First-principles data

compound & case & method & remark & result \\
\hline
surface reaction CH$_{2}$CHC(ads) → CHCHC(ads) + H(ads) on the Mo/N-terminated (001) plane of β-Mo$_{2}$N & - & r²SCAN+rVV10//rev-vdW-DF2 & the same calculation in rev-vdW-DF2 missed its lab check; the program warned about an electronic state & activation barrier from the adsorbed reactant 1.68 eV \\
CH$_{3}$C(C)CCCH$_{3}$_ad → 2 CH$_{3}$CC_ad on Ru(10$\bar{1}$1) & - & rev-vdW-DF2 & this method missed its lab check & activation barrier from the adsorbed reactant 0.82 eV \\
reaction Al(C2H5)(dmap)* → Al(C2H5)* + dmap* on Al/Ni-terminated NiAl(110) & dmap: 1-dimethylamino-2-propoxide & rev-vdW-DF2 & this method missed its lab check; DFT didn't follow the whole path & activation barrier from the adsorbed reactant 1.10 eV \\
reaction Si2* → 2 Si* on Si-terminated tetragonal MoSi2(112) & - & r²SCAN+rVV10//rev-vdW-DF2 & the same calculation in rev-vdW-DF2 missed its lab check; the surface itself rearranges; the saddle has no imaginary mode on a rigid slab & activation barrier from the adsorbed reactant 0.33 eV \\
the reaction MoO2Cl2* → MoO2Cl* + Cl* on Mo(110) precovered with 5.3 H per nm² & 1.12 nm² cell & RPBE//rev-vdW-DF2 & it may split as it lands & activation barrier from the adsorbed reactant 0.48 eV \\
reaction TiCp(NH)* → TiCpN* + H* on N/Ti-terminated TiN(100) & - & r²SCAN+rVV10//rev-vdW-DF2 & the same calculation in rev-vdW-DF2 missed its lab check; the barrier may be too low, as DFT didn't follow the whole path & activation barrier from the adsorbed reactant 1.14 eV \\
the reaction SiH4* → SiH3* + H* on Si-terminated MnP-type RhSi(011) (axes b < a < c) & - & rev-vdW-DF2 & this method missed its lab check & activation barrier from the adsorbed reactant 0.09 eV; energy of the transition state relative to the gas-phase reactant -0.33 eV \\
decomposition step of surface-bound cyclic CCHCH(O)CHCHCH to cyclic CCCH(O)CHCHCH plus adsorbed H on Rh(211) & - & r²SCAN+rVV10//rev-vdW-DF2 & the same calculation in rev-vdW-DF2 missed its lab check; the slab's lower magnetic state isn't used & activation barrier from the adsorbed reactant 0.26 eV \\
decomposition of chemisorbed or physisorbed AlH$_{2}$(CH$_{3}$) to surface-bound AlH(CH$_{3}$) and H on Al/Sc-terminated Al$_{3}$Sc(111) & - & r²SCAN+rVV10//rev-vdW-DF2 & the same calculation in rev-vdW-DF2 missed its lab check & activation barrier from the adsorbed reactant 0.00 eV; energy of the transition state relative to the gas-phase reactant -2.18 eV \\
splitting of CH$_{3}$CH* into co-products CH$_{3}$* and CH* on the (111) face of platinum & - & r²SCAN+rVV10//rev-vdW-DF2 & the same calculation in rev-vdW-DF2 missed its lab check & activation barrier from the adsorbed reactant 1.13 eV \\
the reaction cyclo[C(CH2CH3)CH2CH2CH2CH]* → cyclo[C(CH2CH3)CH2CH2CHCH]* + H* on Si-terminated NiSi2(111) & - & optB88-vdW//rev-vdW-DF2 & the same calculation in rev-vdW-DF2 missed its lab check & activation barrier from the adsorbed reactant 1.01 eV; energy of the transition state relative to the gas-phase reactant -0.19 eV \\
loss of one H atom from adsorbed CCH$_{2}$CH$_{2}$CCCH$_{2}$CHC to the Ir(111) surface, leaving CCH$_{2}$CH$_{2}$CCCHCHC* and H* & - & optB88-vdW//rev-vdW-DF2 & the same calculation in rev-vdW-DF2 missed its lab check & activation barrier from the adsorbed reactant 1.11 eV \\
the reaction CH3CH(CH3)NCHCNC(CH3)CH3* → CH3CH(CH3)NCHCNC(CH2)CH3* + H* on Ni(111) & - & optB88-vdW//rev-vdW-DF2 & the same calculation in rev-vdW-DF2 missed its lab check & activation barrier from the adsorbed reactant 0.92 eV \\
loss of one H atom from adsorbed COOH to the Co(0001) surface, leaving CO$_{2}$* and H* & - & r²SCAN+rVV10//rev-vdW-DF2 & the same calculation in rev-vdW-DF2 missed its lab check & activation barrier from the adsorbed reactant 1.16 eV \\
SiHOC(CH$_{3}$)(CHC(CH$_{3}$)(O))(a) fragmentation to acac(a) + SiH(a) on (111)-oriented CoSi$_{2}$ with a terminating layer of Si & acac: acetylacetonate & rev-vdW-DF2 & this method missed its lab check; the barrier may be too low, as DFT didn't follow the whole path & activation barrier from the adsorbed reactant 1.16 eV \\
reaction chain-C6* → CCCC* + C2* on Ni-terminated δ-Ni2Si(100) (axes b < a < c) & chain-C6: a chain of bare carbon atoms & optB88-vdW//rev-vdW-DF2 & the same calculation in rev-vdW-DF2 missed its lab check & activation barrier from the adsorbed reactant 1.60 eV \\
the reaction CH3NH* → CH3* + NH* on Co/Si-terminated CoSi(100) & - & r²SCAN+rVV10//rev-vdW-DF2 & the same calculation in rev-vdW-DF2 missed its lab check; the slab's lower magnetic state isn't used & activation barrier from the adsorbed reactant 1.95 eV \\
CH$_{3}$NH(ads) → CH$_{2}$NH(ads) + H(ads) on C54-TiSi$_{2}$(131) (Si/Ti termination, a < b < c) & - & optB88-vdW//rev-vdW-DF2 & the same calculation in rev-vdW-DF2 missed its lab check; the barrier may be too low, as DFT didn't follow the whole path & activation barrier from the adsorbed reactant 1.05 eV \\
the reaction AlClF* → AlF* + Cl* on Al/Ir-terminated IrAl(110) & - & RPBE//rev-vdW-DF2 & - & activation barrier from the adsorbed reactant 0.50 eV \\
dissociation of surface-bound cyclo[CH(SiI)CHCHCHCH] into cyclo[CH(Si)CHCHCHCH]* and I* on NbSi$_{2}$(10$\bar{1}$2) terminated by Si & - & RPBE//rev-vdW-DF2 & - & activation barrier from the adsorbed reactant 0.19 eV \\
decomposition of adsorbed AlCp(CH$_{3}$CH(CH$_{2}$)CH$_{3}$)2 to adsorbed AlCp(CH$_{3}$CH(CH$_{2}$)CH$_{3}$) and adsorbed CH$_{3}$CH(CH$_{2}$)CH$_{3}$ on the Al/Rh-terminated (110) surface of RhAl & - & optB88-vdW//rev-vdW-DF2 & the same calculation in rev-vdW-DF2 missed its lab check & activation barrier from the adsorbed reactant 0.54 eV; energy of the transition state relative to the gas-phase reactant -1.93 eV \\
the reaction RuCp2* → Ru(cyclo[CCHCHCHCH])(Cp)* + H* on Al-terminated RuAl(100) precovered with 22.3 Ru per nm² & 1.61 nm² cell & RPBE//rev-vdW-DF2 & it may split as it lands; the barrier may be far too high, as the path may not begin at the reactant's lowest pose; the program warned about an electronic state; the search may have missed a lower arrangement of the layer & activation barrier from the adsorbed reactant 1.36 eV \\
I transfer from adsorbed cyclo[C(CH$_{2}$CH$_{3}$)(SiI$_{3}$)CHCHCHCH] to the Si-terminated IrSi(011) surface (indexed with b < a < c) to form adsorbed cyclo[C(CH$_{2}$CH$_{3}$)(SiI$_{2}$)CHCHCHCH] & - & rev-vdW-DF2 & this method missed its lab check & activation barrier from the adsorbed reactant 1.05 eV; energy of the transition state relative to the gas-phase reactant -0.85 eV \\
the reaction CH3C(CH2)(CH3)NH2* → CH3C(CH2)CH3* + NH2* on Cu(111) & - & rev-vdW-DF2 & this method missed its lab check & activation barrier from the adsorbed reactant 1.14 eV \\
the reaction (Cp)* → cyclo[CCHCHCHCH]* + H* on Ni/Si-terminated NiSi(010) (axes b < a < c) & - & RPBE//rev-vdW-DF2 & a much lower path may exist & activation barrier from the adsorbed reactant 1.42 eV \\
AlI$_{3}$* → AlI$_{2}$* + I* on the Al-terminated Al$_{3}$Ta(110) surface & - & r²SCAN+rVV10//rev-vdW-DF2 & the same calculation in rev-vdW-DF2 missed its lab check & activation barrier from the adsorbed reactant 0.35 eV; energy of the transition state relative to the gas-phase reactant -2.39 eV \\
dissociation of adsorbed CH$_{3}$C(CH$_{3}$)NCCH$_{3}$ into CH$_{3}$C(CH$_{2}$)NCCH$_{3}$* and H* on Al-terminated θ-CuAl$_{2}$(001) & - & RPBE//rev-vdW-DF2 & - & activation barrier from the adsorbed reactant 1.14 eV \\
CH$_{3}$NC* → CH$_{3}$N* + C* on Al-terminated γ-TiAl(110) & - & rev-vdW-DF2 & this method missed its lab check & activation barrier from the adsorbed reactant 0.81 eV \\
dissociation of adsorbed Hf(NH) into adsorbed HfN and H on Hf/N-terminated HfN(100) & - & rev-vdW-DF2 & this method missed its lab check; the program warned about an electronic state; the barrier may be too low, as DFT didn't follow the whole path & activation barrier from the adsorbed reactant 0.93 eV \\
Al(CH$_{3}$)$_{2}$Br* → Al(CH$_{3}$)$_{2}$* + Br* on the Al-terminated Al$_{3}$Ti(110) surface & - & optB88-vdW//rev-vdW-DF2 & the same calculation in rev-vdW-DF2 missed its lab check; an adsorbate has partly split; only an estimate, as no saddle converged; the top lies below the separated reactants or products & activation barrier from the adsorbed reactant -0.06 eV \\
decomposition of chemisorbed or physisorbed NH$_{3}$ to surface-bound NH$_{2}$ and H on Al/Co-terminated CoAl(110) & - & optB88-vdW//rev-vdW-DF2 & the same calculation in rev-vdW-DF2 missed its lab check & activation barrier from the adsorbed reactant 0.94 eV; energy of the transition state relative to the gas-phase reactant 0.03 eV \\
dissociation of NH$_{2}$* into NH* and H* on the Si-terminated TiSi(210) surface (lattice parameters b < c < a) & - & RPBE//rev-vdW-DF2 & - & activation barrier from the adsorbed reactant 1.05 eV \\